Simulation summary

Calculations on SiH3F adsorbed on Si-terminated CoSi2(111) with rev-vdW-DF2 yield a ΔZPE of adsorption of 0.02 eV, a net Bader charge of the adsorbate of -0.04 e, a work-function difference between the surface with and without the adsorbate, one adsorbate per 1.12 nm² of 0.41 eV and a highest harmonic vibrational frequency of the adsorbate of 2167 cm^-1. Calculations on the reaction RuO4* → RuO3* + O* on Al-terminated RuAl(100) precovered with 16.7 O per nm² (supercell area of 1.07 nm²) with rev-vdW-DF2 (remark: the layer has a lower arrangement that the search missed; the surface itself rearranges; the layer rearranges into a lower form than its reference; a reactant or product has no intact minimum) yield a Ru–O distance in the transition state, breaking bond of 2.51 Å, a magnitude of the imaginary vibrational wavenumber at the saddle point, slab kept rigid of 126 cm^-1 and a net QTAIM charge on the adsorbate in the transition state of -2.41 e. Calculations on the ligand transfer F* + BCl3 → Cl* + BFCl2, which hands Cl to a top In atom (originally bonded to 6 F; already with 1 Cl in place of as many F) on InF₃(01-12) slab (1.17 nm² supercell) with transition-state theory on r2SCAN+rVV10 (remark: this method missed its lab check on barriers) yield a common logarithm of the reaction frequency per free site in s⁻¹ at 350 °C, gas supplied at 1 Torr of 1.8, a log10 of the unimolecular rate constant in s⁻¹ at 150 °C, adsorbed state to transition state of 1.6, a log10 of the unimolecular rate constant in s⁻¹ at 250 °C, adsorbed state to transition state of 3.7 and a log10 of the unimolecular rate constant in s⁻¹ at 350 °C, adsorbed state to transition state of 5.2. Calculations on an O atom (bonded to 2 In and 1 Ga; 2.71 Å from the defect) at interstitial H (charge +1; as a hydroxyl; nearest metals In at 2.6 Å, Ga at 2.8 Å, In at 2.8 Å, Ga at 3.0 Å and Ga at 3.0 Å) in amorphous indium gallium oxide with an atomic In:Ga ratio of 1:1 with r2SCAN (remark: such values missed their lab check; a learned potential made the glass) yield a C_Q(¹⁷O) of 4.14 MHz and an asymmetry parameter η of the electric field gradient tensor of 0.51. With HSE06 on r2SCAN geometries, we obtain for an In atom (neighbours O at 2.04, 2.17, 2.26, 2.28 and 2.29 Å; nearest metal In at 2.99 Å; 2.83 Å from the defect) at an O vacancy holding one H (charge 0; as H on metal; the missing O was bonded to 4 In; nearest metals In at 1.9 Å, In at 2.3 Å, Zn at 2.6 Å, In at 2.8 Å and In at 2.9 Å) in a-In–Ga–Zn–O with cation ratio In:Ga:Zn = 10:1:1 (remark: a learned potential made the glass; it may ionize in a larger cell; this form is never the stable one in HSE06) a s-like net spin within the atom's PAW radius of 0.053 electrons, an on-site p spin magnetisation within the PAW radius of 0.036 electrons and an on-site d spin population (PAW sphere) of 0.012 electrons. With detailed balance with unit sticking on optB88-vdW//rev-vdW-DF2, we obtain for AlF₃ adsorbed on the Mo (110) facet (remark: the same calculation in rev-vdW-DF2 missed its lab check on binding energies) a log10(k_des/s⁻¹) at 200 °C of -4.1, a log10(k_des/s⁻¹) at 300 °C of -0.6 and a log10(k_des/s⁻¹) at 400 °C of 1.9. With HISS, we obtain for an Al dangling bond (backed by three N) near the interface of Si3N4 on the polar faces of Al0.25Ga0.75N (0.7 Å into the Al0.25Ga0.75N from interface 1, the metal face, (0001), of Al0.25Ga0.75N against Si3N4, total charge 0, reaction: Al-H + H′2 → Al-H′ + HH′) (remark: one path at one site in one model; not checked against measurements) a reaction energy ΔE_r (E_FS − E_IS) of 0.00 eV. Calculations on the intermediate in the aqueous cleavage of the Si-O bond of Si(OH)2-O in the ring Si(OH)2O(SiH2O) (a cluster model of strained SiO2) by HF with H3O⁺ (3 further explicit waters, etchant at 1 mol/L, its parts already together, associative path; at this point: adduct) with B3LYP-D4/C-PCM yield a Si(central)–O(leaving) bond length of 1.848 Å, a length of the new Si-F bond of 1.682 Å and an entering group–reaction centre–leaving group bond angle of 174 degrees. With HSE06, we obtain for wurtzite-type Al₀.₇₅Sc₀.₂₅N containing O at 12.5% of anion sites and charge-balancing cation vacancies at 4.17% of cation sites (fully relaxed Al₃₄Sc₁₂N₄₂O₆ supercell, one special quasi-random structure) a c-axis longitudinal speed of sound under open-circuit conditions of 9.14 km/s. With transition-state theory on r2SCAN+rVV10, we obtain for pentakis(dimethylamido)tantalum adsorbed on a full inhibitor layer of aniline (bound by aniline → C6H6N* + ½ H2; 1.9 per nm²) on Ru (0001), bare (surface cell area 1.57 nm²) (remark: not checked against measurements; with estimated vibrations) an activation energy of non-dissociative desorption at 250 °C (Arrhenius) of 1.03 eV, a log10 of the frequency factor for molecular desorption in s⁻¹ at 250 °C of 19.6, a log10 of the rate constant for non-dissociative desorption in s⁻¹ at 150 °C of 7.3, a log10 of the rate constant for non-dissociative desorption in s⁻¹ at 250 °C of 9.7 and a log10 of the rate constant for non-dissociative desorption in s⁻¹ at 350 °C of 11.3. With r2SCAN with semicore states, we obtain for a Zn atom (bonded to 4 O at 1.92 to 2.07 Å) in a-In–Ga–Zn–O with cation ratio In:Ga:Zn = 1:3:6 (quenched, defect-free, sample ID 4) (remark: such values missed their lab check; a learned potential made the glass) a ⁶⁷Zn quadrupole coupling C_Q (eQV_zz/h) of 20.2 MHz. With scalar-relativistic Hartree-Fock, we obtain for an isolated pair of neutral V and Os atoms (lowest electronic state found, head-on collision, by centre-of-mass energy) (remark: not checked against measurements; lacks spin-orbit coupling, which matters here) a distance of closest approach at 10 eV of 1.543 Å, a distance of closest approach at 30 eV of 1.298 Å and a distance of closest approach at 100 eV of 1.056 Å. With vdW-DF2, we obtain for adsorbed F atom on the bare (111) surface of platinum (coverage of 0.94 × 10¹⁴ cm⁻²) a shortest bond length between an F atom of the adsorbate and an Pt atom of the surface of 2.01 Å. With HSE06, we obtain for Ge_S in zinc-blende CdS (using elemental reference phases for the atomic chemical potentials) (remark: not checked against measurements) a formation energy for E_F in the middle of the band gap of 4.12 eV, a favoured charge state with the Fermi energy at the middle of the band gap of 2 e, a ΔE_f(q = +4) with the Fermi energy at the VBM of 0.36 eV, a ΔE_f(q = +2) with the Fermi energy at the VBM of 2.02 eV, a ΔE_f(q = 0) with the Fermi energy at the VBM of 4.15 eV and a ΔE_f(q = -1) with the Fermi energy at the VBM of 5.87 eV. Calculations on the gas-phase reaction WO(OiPr)4 → W(O)H(OiPr)3 + Me2CO with ωB97M-V//PBE0-D3(BJ) (remark: not checked against measurements) yield a reaction enthalpy at 298 K of 147.3 kJ/mol, a Gibbs free energy change of the reaction at 298 K and 1 bar of 88 kJ/mol, a Gibbs free energy change of the reaction at 500 K and 1 bar of 46 kJ/mol and a Gibbs free energy change of the reaction at 700 K and 1 bar of 5 kJ/mol. Calculations on the etch step (*N)3SiF + F2(g) → (*N)2SiF2 + *NF (F2 breaking the Si-N back bond) on Si₃N₄ (amorphous, surface F: 4.3 nm⁻², surface NH: 4.3 nm⁻²) (Si site with initial bond lengths Si-F 1.58 Å and Si-N 1.73, 1.77, 1.80 Å, breaking the 1.80 Å bond, 1.16 nm² cell) with r2SCAN+rVV10 (remark: its edge-sharing tetrahedra may be unusually reactive; one patch of a glass that a learned potential made; one site of one small amorphous model; the surface is metastable, as it has a lower form) yield a Si–F distance of the newly created bond at the product geometry of 1.57 Å and a N–F distance of the newly created bond at the product geometry of 1.46 Å. With PBEsol, we obtain for Ba-doped SrTiO₃ perovskite (1 Ba replacing Sr per 4 f.u.) ((001) film at -3% biaxial strain, space group Cmm2, pseudocubic axes a ≤ b) (remark: not checked against measurements; for one orientation of the dopants; omits the quantum motion that keeps real SrTiO3 non-polar; includes local shifts around the defects) a mean polar off-centring of titanium along the a axis of 0.000 Å, an average Ti polar off-centering along b of 0.000 Å and a mean Ti polar displacement along the c axis of 0.184 Å. With ωB97X-D3(BJ), we obtain for gaseous Ge(dmamp) (name: (1-dimethylamino-2-methyl-2-propoxo)germanium) a Ge-O internuclear distance of 1.844 Å, a Ge-N internuclear distance of 2.216 Å and a N–Ge–O valence angle of 83 degrees. With rev-vdW-DF2, we obtain for AsH₃ adsorbed on θ-TaN(0001) terminated by a complete layer of NH at the sites of the next N (molecular adsorption, coverage 1.12 nm⁻²) (remark: not checked against measurements; an idealized termination) an adsorption energy (negative if bound) of -0.21 eV. With HSE06 ΔSCF on r2SCAN+rVV10 geometries, we obtain for a surface Ga atom (bonded to 3 O, and to O of the adsorbate; 1.1 Å below the adsorbate-free surface's top heavy atom) beside the adsorbed product of the step O-GaEt2* + H2O → O-GaEt(OH)* + C2H6 (earlier: GaEt3 binds at O-H and loses Et as C2H6) on amorphous InGaZnO₄ surface at a coverage of 6.9 OH per nm² (coverage 0.86 × 10¹⁴ cm⁻²) (remark: its lab check passed, but had no case like this; one small patch, and a learned potential made the glass; the surface is metastable, as it has a lower form; the product may have lower forms) a gallium 2p3/2 core-electron binding energy shift (ΔCEBE) from the same level in the substrate of 0.85 eV. With CCSD(T)//ωB97X-D3(BJ), we obtain for the gas-phase proton-transfer reaction InF₃ + HCOOH → In(HCOO)F₂ + HF (remark: the same calculation in ωB97M-V missed its lab check on activation energies; the saddle lies below the separated products; its basis overbinds saddles with such heavy atoms, so the barrier is probably too low) an activation enthalpy ΔH‡ at 298 K for the singlet pathway from isolated reactants of -101.4 kJ/mol. With HSE06, we obtain for interstitial F in amorphous In-Zn oxide (In:Zn = 1:3) (at a site where it rests at charge -1 as a fluoride ion, with F bonded to Zn at 1.96 Å, Zn at 2.05 Å, Fermi level at the conduction band minimum, against ½F2) (remark: a learned potential made the glass; not checked against measurements; one site in one model) an E_form, charge state -1 of -2.61 eV. With ωB97M-V/SMD//B3LYP-D4, we obtain for the first intermediate in the aqueous cleavage of the In-O bond of In(OH)2(H2O)-OIn(OH)2(H2O) (a cluster model of In2O3) by HO2⁻ (keeping its O-O bond) (3 further explicit waters, etchant at 1 mol/L, a path on which the metal first binds the new group; at this point: with the bond whole and a new group other than water on the metal) a Wiberg bond index of the In–O bond to the leaving group of 0.38, an IAO-derived charge of the indium center of 1.56 e and a net atomic charge of the leaving O from IAO population analysis of -0.91 e. Calculations on the reaction O-H* + In(NMe2)3 → O-In(NMe2)2* + HNMe2 (first ligand exchange) on hydroxylated (111) surface of bixbyite-type In₂O₃, bearing 3.4 bridging OH groups per square nanometre (1.78 nm² supercell) with r2SCAN+rVV10 (remark: not checked against measurements; the path is probably at a poor site) yield an overall reaction energy, from separated reactants to separated products of -2.20 eV, an E(adsorbed products) − E(separated reactants), before desorption of -2.97 eV and an E_des of the gaseous product of 0.77 eV. With transition-state theory on r2SCAN+rVV10, we obtain for MoCl5 adsorbed on a full inhibitor layer of acetylacetone (enol) (bound by Hacac + OH* → C5H7O2* + H2O; 2.8 per nm²) on Co native oxide surface model: wurtzite CoO(0001), 5.7 OH/nm², all bridging (surface cell area 1.40 nm²) (remark: not checked against measurements; a surface atom is drawn up, over an unknown barrier; with estimated vibrations) an activation energy of non-dissociative desorption at 400 °C (Arrhenius) of 3.32 eV, a log10 of the frequency factor for molecular desorption in s⁻¹ at 400 °C of 17.7, a log10 of the rate constant for non-dissociative desorption in s⁻¹ at 250 °C of -14.3, a log10 of the rate constant for non-dissociative desorption in s⁻¹ at 400 °C of -7.1 and a log10 of the rate constant for non-dissociative desorption in s⁻¹ at 550 °C of -2.6. Calculations on a surface O atom (bonded to 3 Zr; 1.8 Å below the surface's top heavy atom; one of 4 alike) of hydroxylated monoclinic ZrO2(001), with 7.5 bridging OH per nm² with r2SCAN ΔSCF on r2SCAN+rVV10 geometries (remark: its lab check passed, but had no case like this) yield a binding energy E_b of the oxygen 1s level with respect to the vacuum level on a scale anchored to one measured peak of 534.93 eV, an oxygen 1s core-electron binding energy shift (ΔCEBE) from the same level in the substrate of -0.09 eV, a ΔBE_initial(O 1s) vs. substrate peak of -0.23 eV and a relaxation contribution to the O 1s chemical shift with respect to the substrate peak of 0.14 eV. With HSE06, we obtain for Ag₂Lu [I4/mmm] (r2SCAN-optimized geometry) a ρ₀λ product along a (constant mean free path approximation) of 16.1 ×10⁻¹⁶ Ω m², a ρ₀λ product along c (constant mean free path approximation) of 16.8 ×10⁻¹⁶ Ω m² and a ρλ product (constant mean free path, from the direction-averaged conductivity) of 16.3 ×10⁻¹⁶ Ω m². Calculations on gaseous MoF3Cl2 (name: dichlorotrifluoromolybdenum) with ωB97X-D3(BJ) yield a ZPE correction of 0.270 eV, a harmonic wavenumber of the lowest-frequency vibration of 98 cm^-1 and a max. harmonic vib. freq. of 747 cm^-1. With transition-state theory on optB88-vdW//r2SCAN+rVV10, we obtain for the reaction BCl3 → BCl2* + Cl* (opening one of the surface's Si-O bonds) on a-SiO₂ in the dried state (surface concentration of free OH: 1.4/nm²) with Si sites that are strained and exposed (1.45 nm² periodic slab, gas held at 10 Pa) (remark: r2SCAN+rVV10 missed its lab check on sticking probabilities; one patch of a glass that a learned potential made; the slab has a lower form) an Arrhenius activation energy for reaction from the adsorbed state (250 °C) of 0.25 eV, a log10 of the rate constant from the adsorbed state in s⁻¹ at 250 °C of 11.0, a log10 k_r (reverse reaction, k_r in s⁻¹) at 250 °C of -1.0 and a log10 of the forward rate per site in s⁻¹ at 250 °C, ignoring the reverse reaction of 3.2. With HISS, we obtain for a Ga dangling bond with two Sb and one O back-bond near the Al₂O₃/Ga-terminated GaSb(001) interface (distance into GaSb from interface 1: 0.0 Å (upper cation-terminated (001) face of GaSb, Al₂O₃ overlayer)) (remark: one site in one model; a metastable level in HSE06; the same calculation in HSE06 failed its lab check on Si and SiC) an E_t − E_v (+1/0), GaSb of 0.65 eV and an E_t − E_v (0/-1), GaSb of 0.46 eV. Calculations on the As(NH₂) + H⁻ channel of DEA to gaseous AsH(NH₂) with r2SCAN-D4//ωB97X-D3(BJ) (remark: not checked against measurements; a ground state's spin is unsure) yield a thermodynamic energy threshold E_thr at 0 K of 2.21 eV. Calculations on layered hexagonal (held flat) AlN with B on 20.8% of the cation sites (stress-free, one quasi-random Al38B10N48 cell) with HSE06 on r2SCAN+rVV10 geometries (remark: not checked against measurements) yield a highest occupied level relative to that of the wurtzite phase, aligned at the anions of 0.98 eV and a LUMO level relative to the wurtzite phase's LUMO, aligned at the anions of -0.29 eV.